Computed values

HSE06 on r2SCAN+rVV10 geometries gives an α-In<sub>2</sub>Se<sub>3</sub>-type monolayer of Ga<sub>2</sub>SSe<sub>2</sub> (Se-Ga-S-Ga-Se from the bottom) (relaxed from a polar start, tetrahedral metal below and octahedral metal above) (remark: not checked against measurements) an OOP 2D polarization (positive when pointing up) of -12.77 pC/m and an electrostatic potential difference (top vacuum minus bottom vacuum) of -1.442 V.
HSE06 on r2SCAN+rVV10 geometries gives an α-In2Se3-type monolayer of Al2SSe2 (S-Al-Se-Al-Se from the bottom) (relaxed from a polar start, fourfold metal below and sixfold above) (remark: not checked against measurements; another form is lower than the polar one) an OOP 2D polarization (positive when pointing up) of -17.95 pC/m and an electrostatic potential difference (top vacuum minus bottom vacuum) of -2.027 V.
HSE06 on r2SCAN+rVV10 geometries predicts that a single CuInP<sub>2</sub>S<sub>6</sub>-type layer of CuGaP<sub>2</sub>Se<sub>6</sub> (relaxed from a polar starting point, upward polarization) (remark: not checked against measurements; another form is lower than the polar one) has an OOP 2D polarization (positive when pointing up) of 3.18 pC/m and an electrostatic potential difference (top vacuum minus bottom vacuum) of 0.359 V.